Computed values

Calculations on hexagonal AgCuGa in No. 187 with r2SCAN yield a computed band gap of 0.00 eV.
Calculations on trigonal Sr₃S₂Se in No. 164 with LDA yield an elastic Debye temperature of 318.7 K.
Calculations on orthorhombic Ge₅Si₃ in No. 38 with GFN1-xTB (tight binding) (remark: without LO-TO splitting) yield a top optical phonon of 404 cm-1.
With PBEsol, we obtain for orthorhombic GeSiC in No. 44 ([100] axis strained uniaxially by +1.5%) (remark: without LO-TO splitting) a top optical phonon of 663 cm-1.
Calculations on monoclinic K₂Na₂PbO₄ in No. 12 with LDA yield a mean electron mass of 0.33 m_e.
With HSE06, we obtain for monoclinic CaGeP₂O₈ in No. 12 a computed band gap of 6.32 eV.
With r2SCAN, we obtain for hexagonal TiWInC in No. 186 an energy of formation of -0.41 eV/atom.
With r2SCAN, we obtain for tetragonal YRu₂SiP in No. 107 a volume of 16.0 Å³/atom.